{"compound": "tetragonal ordered Hf0.5Ti0.5C", "space_group": "P4/mmm", "system": "(1 1 0) surface plane, 6.7-Å-thick slab", "method": "DFT-PBE", "electron work function [eV]": 4.1}